Calculated properties

Q: What does r2SCAN+U give for NbV3O8 (niobium vanadium oxide) (Cm, monoclinic) (remark: without LO-TO splitting)?
A: The top optical phonon is 899 cm-1.

Q: What does r2SCAN give for MnTa2Se4 (manganese tantalum selenide) (C2/m, monoclinic) (remark: without LO-TO splitting)?
A: The top optical phonon is 268 cm-1.

Task: estimate the r2SCAN result for LiScAs2O7 (C2) (remark: has imaginary modes; without LO-TO splitting).
Answer: top optical phonon 935 cm-1

Q: What does r2SCAN give for BiAsO4 (I41/a) (remark: without LO-TO splitting)?
A: The top optical phonon is 808 cm-1.

Q: What does r2SCAN+rVV10 give for MgMnGa4Se8 (C2) (remark: without LO-TO splitting)?
A: The top optical phonon is 298 cm-1.

Task: estimate the r2SCAN+U result for cubic perovskite potassium manganese fluoride (Pm-3m, cubic) (remark: without LO-TO splitting).
Answer: top optical phonon 418 cm-1

Task: estimate the r2SCAN result for YAgSnS4 (yttrium silver tin sulfide) (Imma, orthorhombic) (remark: without LO-TO splitting).
Answer: top optical phonon 330 cm-1

Task: estimate the r2SCAN result for La3ONSe2 (C2/m, monoclinic) (remark: without LO-TO splitting).
Answer: top optical phonon 525 cm-1

Task: estimate the r2SCAN+rVV10 result for CH3CsN2O (P2_12_12_1, orthorhombic) (remark: without LO-TO splitting).
Answer: top optical phonon 3438 cm-1

Q: What does r2SCAN give for Rb2CaCd2O4 (C2/m) (remark: without LO-TO splitting)?
A: The top optical phonon is 506 cm-1.

Task: estimate the r2SCAN+rVV10 result for cesium tellurite (Cs2TeO3) (P321, trigonal) (remark: without LO-TO splitting).
Answer: top optical phonon 767 cm-1

Task: estimate the r2SCAN+U result for NaCoRuCl6 (C2) (remark: without LO-TO splitting).
Answer: top optical phonon 312 cm-1